First-principles data

According to r2SCAN+rVV10, V/N co-substituted TiO₂ (α-PbO₂ type, 8 f.u., 2 V replacing Ti and 2 N replacing O) (lowest arrangement found, stress-free) (remark: this method missed its lab check; these methods wrongly put other TiO2 phases below rutile; the α-PbO2-type cell's phonons weren't tested) has an energy relative to the rutile phase of -13.1 meV per formula unit. At the RPBE//r2SCAN+rVV10 level, the reaction HCl(g) → HCl(surface, split or whole) on initially clean amorphous HfO₂ after adsorption of 15.1 HCl/nm² (1.20 nm² cell) (remark: not checked against measurements; a rebuilt layer, which a real surface needn't reach; one patch of a glass that a learned potential made) shows a mean reaction energy (from zero up to this coverage) of -0.52 eV and a mean reaction energy (from 10.0 per nm² up to this coverage) of -0.57 eV. According to scalar-relativistic MP2, a free pair of neutral scandium and tantalum atoms (lowest electronic state found, relative to the separate atoms) (remark: not checked against measurements; lacks spin-orbit coupling, which matters here; less sure, as one determinant describes the pair poorly; far from CCSD(T), as second order isn't enough) has an interaction energy (2 Å apart) of -2.357 eV. At the PBEsol ΔSCF on r2SCAN geometries level, Ga on Al's site next to a vacancy of Al in α-Al2O3 (R-3c) (charge -3, atom: O with 2 Al at 1.76 to 1.83 Å and 1 Ga at 1.80 Å, 1.8 Å from the defect) (remark: such values missed their lab check) shows a core-level O 1s binding-energy shift (relative to the perfect crystal) of -1.88 eV. According to r2SCAN+rVV10//rev-vdW-DF2, N(CH₃)₃(ads) → CH₃N(CH₂)CH₃(ads) + H(ads) on Al-terminated RuAl(100) (remark: not checked against measurements) has a reaction energy (each species adsorbed separately) of 0.17 eV. According to PBE0-D3(BJ) on r2SCAN+rVV10 geometries, the reaction Si-H + H2 → Si-H + H2 of one molecule with one Si-H bond in a-SiN:H with 20 at.% H (Si₄₄N₆₂H₂₆ model) (at one 1.48 Å bond picked as typical, with the attacked Si bonded to 1 H and 3 N, and the leaving H to 1 Si) (remark: not checked against measurements; the glass is a bond-switching model) has an energy of the molecule beside the bond before it reacts (relative to the free gas and the empty glass) of -0.10 eV. According to HSE06 on r2SCAN geometries, an O atom (bonded to 1 In and 3 Zn at 1.99 to 2.16 Å) in amorphous mixed oxide of indium, gallium and zinc in the atomic proportions 2:1:3 (defect-free, quenched sample 1) (remark: such values missed their lab check; a learned potential made the glass) has a quadrupole coupling C_Q of ¹⁷O of -2.68 MHz. At the HISS level, the point defect P_{O} in monoclinic IGZO (InGaZnO₄) (P2/m, no. 10) (with its cations ordered, on the O site with 3 In + 1 Zn neighbours at a mean 2.12 Å, net spin 0 μB at charge +7 and 1 μB at charge +6, in a metastable form at charge +6) (remark: it has rearranged away from the named sites; one charge is never the lowest (negative U); an unsure charge correction; such barriers missed their lab check, and real ones can be far lower) shows a classical capture barrier from the configuration-coordinate curves (hole capture at charge +6) of 0.19 eV. According to RPBE//rev-vdW-DF2, CH₃ on Mo/N-terminated β-Mo₂N(001) (remark: the same calculation in rev-vdW-DF2 missed its lab check on binding energies) has a harmonic free energy of adsorption at 10 Pa (200 °C) of -0.43 eV, a harmonic free energy of adsorption at 10 Pa (300 °C) of -0.19 eV and a harmonic free energy of adsorption at 10 Pa (400 °C) of 0.05 eV. According to r2SCAN+rVV10, tetragonal (P42/nmc) Hf0.5Zr0.5O2 with In on 6.25% of the cation sites and Ta on 6.25% of the cation sites (stress-free, one quasi-random Hf14Zr14In2Ta2O64 cell) has an effective coordination number of Ta of 5.9, a mean bond length of Ta of 2.012 Å, an effective coordination number of O of 3.2 and a mean bond length of O of 2.129 Å. At the transition-state theory on optB88-vdW//r2SCAN+rVV10 level, the reaction Hf(NEtMe)4 → C12H31HfN4* + H* (by C-H scission; Hf(NEtMe)4 = tetrakis(ethylmethylamido)hafnium) at a full inhibitor layer of acetylacetone (enol) (bound by Hacac → C5H7O2* + ½ H2; 2.7 per nm²) on clean W(110) (1.48 nm² cell, gas at 10 Pa) (remark: not checked against measurements; a product has no bond to the surface, and might desorb; with estimated vibrations) shows a log10 of the reverse rate constant in s⁻¹ (250 °C) of -0.4. At the LC-ωPBE-D3(BJ)/SMD//B3LYP-D4 level, Si-Si oxidation by HO₂⁻(aq) at SiF₂-Si (edge of H-passivated Si10 cage, Si(100) cluster model) (3 further explicit waters, etchant at 1 mol/L, multistep oxidation) (remark: this method missed its lab check; rough, as its top isn't a saddle) shows a Gibbs energy barrier at 25 °C (largest rise from the reactants or any minimum reached first) of 42.7 kJ/mol and a log10 of the Eyring rate per bond in s⁻¹ (25 °C, 1 mol/L of etchant) of 5.3. According to ωB97M-V/SMD//B3LYP-D4, acid hydrolysis of the Y–O bond in the Y₂O₃ cluster model YCl₂(H₂O)-OY(OH)₂(H₂O) by aqueous H₃O⁺ (3 further explicit waters, etchant at 1 mol/L, hydrolysis) (remark: this method missed its lab check; the metal has fewer neighbors than in many solids, so may react far more easily than its film; the metal may hold too few waters; ωB97M-V's barriers on metals are below measured ones; forms with a further bridge, which can be much lower, were left out) has a gas-phase electronic part of the Gibbs energy barrier at 25 °C of 41.1 kJ/mol, a continuum solvation part of the Gibbs energy barrier at 25 °C of 11.0 kJ/mol, a zero-point part of the Gibbs energy barrier at 25 °C of 0.7 kJ/mol, a thermal enthalpy part of the Gibbs energy barrier at 25 °C of -5.5 kJ/mol and an entropic (-TΔS) part of the Gibbs energy barrier at 25 °C of 11.9 kJ/mol. According to DD-RSH-CAM, the point defect Ni_{Si} in 4H-silicon carbide (P6₃mc, no. 186) (on the 2b site with 4 C neighbours at a mean 1.89 Å) (remark: this method missed its lab check on levels) has an emission width at 300 K (hole capture at charge -2) of 0.44 eV. At the RPBE ΔSCF on r2SCAN+rVV10 geometries level, a surface Co atom (bonded to 7 Si, and to C of the adsorbate; 0.4 Å below the adsorbate-free surface's top heavy atom) beside reacted CF3COOH (split into OH (on Co and Si) and C2F3O (on Co and Si)) on CoSi₂(111) (bare, Si-Co-Si termination) (coverage 0.91 per nm²) (remark: its lab check passed, but had no case like this; its calibration, in a metal, may not carry over; other products may be lower) shows a core-level Co 2p3/2 binding energy (from the Fermi level, calibrated to one measured line) of 779.05 eV. At the r2SCAN + T-matrix level, the point defect Sb_{C} in cubic diamond (carbon) (charge +1) (remark: not checked against measurements) shows a resonant phonon-scattering frequency of 6.6 THz. According to optB88-vdW//rev-vdW-DF2, the reaction MoOF₄* + H* → MoOF₃* + HF* on the Mo(110) surface (remark: this method puts whole depositions too far uphill) has a reaction energy (each species adsorbed separately) of 1.13 eV. According to r2SCAN+rVV10, a Si atom (in H7NSi3; bonded to 3 H and N) of reacted trisilylamine (split into H7NSi3 (on Al and Ni) and 2 × H (on Ni)) on bare NiAl(110) (coverage 1.08 per nm²) (remark: other products may be lower) has a bond length Si-H of 1.48 Å, a bond length Si-N of 1.77 Å and a height above the adsorbate-free surface's top heavy atom of 3.2 Å. According to transition-state theory on ωB97M-V//r2SCAN+rVV10, the reaction O-H* + HfCpCl3 → O-Hf(C5H5)Cl2* + HCl (HfCpCl3 = trichloro(cyclopentadienyl)hafnium) on methyl-functionalized amorphous SiO₂ (model of SiOCH) with 2.8 Si-CH₃/nm² and 1.4 OH/nm² (1.45 nm² cell, gas at 10 Pa) (remark: r2SCAN+rVV10 missed its lab check on sticking probabilities; one patch of a glass that a learned potential made; the slab may have a lower form) has a log10 of the net rate per site in s⁻¹, ignoring competing reactions (150 °C) of 1.9, a log10 of the net rate per site in s⁻¹, ignoring competing reactions (250 °C) of 1.1, a log10 of the net rate per site in s⁻¹, ignoring competing reactions (350 °C) of 0.7 and a log10 of the net rate per site in s⁻¹, ignoring competing reactions (450 °C) of 0.3. At the ωB97M-V/C-PCM//B3LYP-D4 level, the aqueous cleavage of the Al-O bond of [Al(OH)3-OSi(OH)3]⁻ (a cluster model of a silicate of Al) by HF with H3O⁺ (3 further explicit waters, etchant at 1 mol/L, its parts already together, a path on which the metal first binds the new group) (remark: this method missed its lab check; includes the metal's uptake of water; the metal may hold too few waters; forms with a further bridge, which can be much lower, were left out) shows a Gibbs energy of the reactant complex relative to the separated reactants (25 °C) of -64.1 kJ/mol, a Gibbs energy of the first transition state relative to the separated reactants (Al-F forms, 25 °C) of -29.3 kJ/mol, a Gibbs energy of the first intermediate relative to the separated reactants (with the bond whole and a new group other than water on the metal, 25 °C) of -103.5 kJ/mol, a Gibbs energy of the second intermediate relative to the separated reactants (with the bond whole and a new group other than water on the metal, 25 °C) of -72.9 kJ/mol, a Gibbs energy of the third transition state relative to the separated reactants (Al-O breaks, 25 °C) of -62.9 kJ/mol and a Gibbs energy of the product complex relative to the separated reactants (25 °C) of -83.7 kJ/mol. At the detailed balance with unit sticking on RPBE//rev-vdW-DF2 level, CH3C(CH3)O adsorbed on Si/Ti-terminated C54-TiSi2(131) (axes a < b < c) (remark: the same calculation in rev-vdW-DF2 missed its lab check on binding energies) shows a log10 of the desorption rate constant in s⁻¹ (200 °C) of 8.8, a log10 of the desorption rate constant in s⁻¹ (300 °C) of 10.5 and a log10 of the desorption rate constant in s⁻¹ (400 °C) of 11.6. At the DFT (LDA) level, perovskite CaTiO3 with 1 Al for Ti and 1 interstitial H in 8 formula units (lowest arrangement found, stress-free, space group P1, pseudocubic axes a ≤ b ≤ c) (remark: not checked against measurements; includes local shifts around the defects) shows a mean polar displacement of Ti along a of 0.011 Å, a mean polar displacement of Ti along b of 0.014 Å and a mean polar displacement of Ti along c of 0.038 Å. According to r2SCAN+rVV10 on rev-vdW-DF2 geometries, an ordered monolayer of the carboxylic acid C3H6O2 (R-COOH → RCOO* + ½ H2, R = ethyl) on bare Ru(0001) (3.97 molecules per nm², 1 per cell) (remark: not checked against measurements) has a reaction energy per molecule (from the uncoated surface and the gas, negative if favourable) of -1.59 eV and a work function of the uncoated surface of 5.17 eV. According to ωB97X-D3(BJ), gaseous AlH(OEt) (name: ethoxohydridoaluminium) has a zero-point energy of 2.082 eV. At the DFT (r2SCAN) level, the V_Al–O complex in cubic IrAl (Pm3̄m, no. 221) (remark: not checked against measurements; the real crystal is probably full of vacancies, unlike this ideal one) shows a log10 of the vacancies per host atom needed to trap half of the O (100 °C) of -8.4, a log10 of the vacancies per host atom needed to trap half of the O (400 °C) of -5.2 and a log10 of the vacancies per host atom needed to trap half of the O (800 °C) of -3.7. At the hybrid DFT (HSE06) level, interstitial N in wurtzite ZnO (P63mc) (net spin 1 μB at charge +2 and 2 μB at charge +1, in a metastable form at charge +2) (remark: one charge is never the lowest (negative U); such values missed their lab check) shows an effective phonon energy (charge +2, along the +2/+1 configuration coordinate) of 23 meV, a relaxation energy (charge +1, from the geometry of charge +2) of 1.40 eV, a Huang Rhys factor (charge +1, from the geometry of charge +2) of 49, an effective phonon energy (charge +1, along the +2/+1 configuration coordinate) of 26 meV and an emission width at 0 K (electron capture at charge +2) of 0.50 eV. At the ωB97X-D3(BJ) level, the gas-phase reaction between RuF₅ and atomic H yielding RuF₄ and HF by abstraction shows a Ru-F distance (reacting bond in the first reactant) of 1.83 Å, a Ru-F Mayer bond order (reacting bond in the first reactant) of 0.89 and a Hirshfeld charge on the Ru in the first reactant of 1.02 e. According to LAK on r2SCAN geometries, an In atom (bonded to 5 O; to 6 O without the defect; 2.70 Å from the defect) at interstitial H (charge -1; as a hydroxyl; nearest metals In at 2.5 Å, In at 2.6 Å, In at 2.6 Å, In at 2.7 Å and Zn at 3.4 Å) in amorphous mixed oxide of indium, gallium and zinc in the atomic proportions 5:1:3 (remark: such values missed their lab check, which had only other elements; a learned potential made the glass; it may ionize in a larger cell; metals trap two of the electrons, and in HSE06 such forms are almost never as stable as charge +1; includes a lasting rearrangement of the glass) has a quadrupole coupling C_Q of ¹¹⁵In of 185 MHz. At the RPBE//rev-vdW-DF2 level, SiF₄ adsorbed on Si-terminated t-WSi₂(112) (remark: the same calculation in rev-vdW-DF2 missed its lab check) shows an adsorption energy (negative if bound) of 0.08 eV and a formation energy (against HF(g), SiH4(g) and H2(g)) of -4.55 eV. According to r2SCAN+rVV10, an O atom (in OH; bonded to H, and to Si of the surface; accepting an H bond from O) of reacted H2O2 (split into 2 × OH (on Si)) on fluorine-passivated Si(100)-2×1 surface with a single F on every dimer atom (coverage 0.85 per nm²) (remark: other products may be lower) has a bond length O-H of 0.96 Å, a bond length O-Si (to the surface) of 1.65 Å, a hydrogen-bond length from H to its acceptor (accepted from O) of 1.69 Å and a height above the adsorbate-free surface's top heavy atom of 0.0 Å. According to r2SCAN+rVV10, the reaction Mg(NMe2)* + F* → Mg vacancy + MgF(NMe2)(g) at a top Mg atom (originally bonded to 5 F) on MgF2(110) (1.58 nm² cell) (remark: not checked against measurements) has a desorption energy of the etch product of 5.17 eV. According to HSE06-D3//r2SCAN+rVV10, InCl₃ adsorbate on a bare germanium (100) substrate, p(2×2) buckled-dimer surface (coverage 0.78 per nm², intact) (remark: the same calculation in r2SCAN+rVV10 missed its lab check; partly dissociated, with a bond stretched by over 18%; counts from the monomer, though the vapour can be largely dimers; at best metastable, as a reacted form is lower in r2SCAN+rVV10) has an adsorption energy (negative if bound) of -2.85 eV.